First-principles data

| formula | space group | system | theory | remark | result |
|---|---|---|---|---|---|
| tetragonal (P42/nmc) Hf0.5Zr0.5O2 with Cr on 6.25% of the cation sites and compensating vacancies on 1.56% of the O sites | - | stress-free, one quasi-random Hf15Zr15Cr2O63 cell | r2SCAN meta-GGA | not checked against measurements; the tetragonal cell is distorted, and is tetragonal only on average | average ion-clamped dielectric constant ε_∞ 4.87 |
| the gas-phase dissociation Ru(acac)(cod) → Ru(acac) + cod | - | acac: acetylacetonato, cod: 1,5-cyclooctadiene | r2SCAN-D4//ωB97X-D3(BJ) | not checked against measurements; a ground state's spin is unsure | bond dissociation energy (BDE) at 0 K 4.20 eV |
| α-cristobalite SiO2(101) with 4.9 single silanols per nm² | - | reaction O-MoCl4* + H2O + H2O → O-MoCl3(OH)* + HCl + H2O (co-reactant's ligand exchange; following O-H* + MoCl5 → O-MoCl4* + HCl; the grafted Mo is bonded to one O of the surface), 1.63 nm² cell | transition-state theory on HSE06-D3(BJ)//r2SCAN+rVV10 with a ωB97M-V cluster correction | r2SCAN+rVV10 missed its lab check on barriers; the products lie above the transition state; the saddle may be that of another motion | log₁₀ of the first-order rate constant for crossing the barrier from an intermediate, in s⁻¹, at 100 °C 3.6; log₁₀ of the first-order rate constant for crossing the barrier from an intermediate, in s⁻¹, at 200 °C 5.9; log₁₀ of the first-order rate constant for crossing the barrier from an intermediate, in s⁻¹, at 300 °C 7.5; log₁₀ of the first-order rate constant for crossing the barrier from an intermediate, in s⁻¹, at 400 °C 8.5 |
| interstitial oxygen near the interface between amorphous HfO₂ and the underlying amorphous In₃GaZn₂O₈ | - | 5.8 Å into the amorphous In3GaZn2O8 from interface 2, bonded to 1 O at charge +2, bonded to 1 Ga + 2 In + 1 Zn at charge -2 | HSE06 hybrid DFT | one site in one model; a metastable level; the glass itself may hold the carrier; includes a wider rearrangement of the stack; the defect moves or rebonds away from this site; not converged with the cell's size; this method missed its lab check; includes rebonding | total mass-weighted displacement, +2/+1 29.3 amu^½ Å |
| one Cu atom on defect-free freestanding single-layer GaSe | - | - | HSE06+rVV10 on r2SCAN+rVV10 geometries | the same calculation in r2SCAN+rVV10 missed its lab check | adsorption energy at the most stable site, relative to the isolated atom (positive = bound) 1.41 eV; relative energy of the permeation transition state (reference: isolated atom) -0.34 eV |
| wurtzite AlN with Sc on 50% of the cation sites | - | stress-free, one quasi-random Al24Sc24N48 cell | r2SCAN+rVV10 | - | average Born dynamical charge of Al transverse to the c axis 2.70 e; mean c-axis Born effective charge of Al 2.88 e; average Born dynamical charge of Sc transverse to the c axis 3.04 e; mean c-axis Born effective charge of Sc 3.32 e; average Born dynamical charge of N transverse to the c axis -2.87 e; mean c-axis Born effective charge of N -3.10 e |
| bare (0001) surface of α-Al₂O₃ | - | surface Al atom (bonded to 3 O and H; 0.4 Å above the adsorbate-free surface's top heavy atom) beside intact adsorbed SiHCl3, coverage 0.73 per nm² | PBEsol ΔSCF on r2SCAN+rVV10 geometries | its lab check passed, but had no case like this; at best metastable, as a reacted form is lower; a bond of the surface opens | Al 2p3/2 chemical shift referenced to the substrate's own Al 2p3/2 line 0.39 eV |
| gaseous LaH2(OH) | - | name: dihydrido(hydroxo)lanthanum | ωB97M-V without VV10//ωB97X-D3(BJ) | - | magnitude of the dipole moment 4.60 D |
| HfO₂ in the monoclinic P21/c structure with 3.12% O-site vacancies, uncompensated | - | stress-free, Hf32O62 cell | r2SCAN+rVV10 | not checked against measurements | pseudocubic short-axis length 5.085 Å; second-longest pseudocubic lattice parameter 5.181 Å; length of the longest pseudocubic cell edge 5.250 Å |
| bixbyite indium(III) oxide | Ia3̄, no. 206 | interstitial magnesium (Mgᵢ), charge +2, no free-carrier scattering | PBEsol (partly with r2SCAN force constants) + T-matrix and Boltzmann transport | the same calculation in r2SCAN missed its lab check on dopants that give free carriers; the defect's scattering is probably a little low | κ_ph (T = 300 K, n_def = 1 × 10¹⁷ cm⁻³) 12.8 W m⁻¹ K⁻¹; κ_L at 300 K with 1 × 10¹⁸ defects/cm³ 12.8 W m⁻¹ K⁻¹; lattice heat conductivity for 1 × 10¹⁹ defects per cubic centimeter at 300 K 12.5 W m⁻¹ K⁻¹; lattice thermal conductivity (LTC) with 1 × 10^20 defects/cm^3 at T = 300 K 10.9 W m⁻¹ K⁻¹; κ_lat(300 K) at a defect concentration of 1×10²¹ cm⁻³ 7.14 W m⁻¹ K⁻¹ |
| InGaZnO₄ in the amorphous phase | - | O atom (neighbours Zn at 1.85 Å (which has 3 O), Zn at 1.97 Å (5 O), In at 2.09 Å (5 O); 2.97 Å from the defect) at an O vacancy (charge +2; the missing O was bonded to 2 In, 1 Ga and 1 Zn; nearest metals Zn at 2.5 Å, In at 2.5 Å, Ga at 2.7 Å, In at 2.8 Å and Zn at 3.1 Å), 1 eV broadening, energy scale calibrated to ZnO's measured peak | LAK with a full core hole on r2SCAN geometries | not checked against measurements; a learned potential made the glass | maximum cross-section σ_max of the 1st of 4 O K-edge absorption peaks 1.01 Mb; X-ray absorption cross-section σ at the 2nd of 4 O K-edge peaks 0.59 Mb; O K-edge XANES intensity at the top of peak 3 of 4 (as a cross section) 0.55 Mb; maximum cross-section of the 4th of 4 peaks in the O K-edge absorption spectrum 0.50 Mb |
| hexagonal La2O3 | P-3m1 | vacancy of O next to a vacancy of O, charge -3, spin 3/2, on the O site with 4 La at a mean 2.39 Å and the O site with 4 La at a mean 2.39 Å, about C2h symmetry | HSE06 hybrid DFT | the ground state is unsure | spin population summed over all La atoms 1.98 electrons; spin population summed over all O atoms 1.02 electrons |
| InTaSe2 | P-6m2 | r2SCAN structure | r2SCAN meta-GGA | the lattice has imaginary phonons at 295 K in one or more functionals | (ρ₀λ)_a, constant mean free path 19.4 ×10⁻¹⁶ Ω m²; (ρ₀λ)_c, constant mean free path 34.5 ×10⁻¹⁶ Ω m²; ρ_0λ from the directionally averaged conductivity in the constant-mean-free-path approximation 22.7 ×10⁻¹⁶ Ω m² |
| Ru(0001) with a quarter monolayer of atomic oxygen adsorbed at hcp hollows in a (2×2) arrangement | - | C atom (in C2H6NSi; bonded to 3 H and N; one of 2 alike) of reacted SiH3(NMe2) (split into C2H7NSi (on Ru) and 2 × H (on Ru)), coverage 0.99 per nm² | r2SCAN+rVV10 | other products may be lower | min. C-H bond distance 1.09 Å; longest C–H bond 1.10 Å; bond length d(C-N) 1.46 Å; Δz above the uppermost heavy atom of the adsorbate-free surface 3.0 Å |
| h-boron nitride | - | selenium-for-nitrogen substitution (Se_N), with the pure elements as reservoirs | rev-vdW-DF2 with HSE06 band edges | not converged with the cell's size; not checked against measurements | defect formation energy at mid-gap 6.36 eV; energetically most favorable charge state, Fermi level halfway between VBM and CBM 1 e |
| gaseous nPrCHO | - | name: butanal | ωB97X-D3(BJ) | - | vibrational zero-point energy 3.098 eV |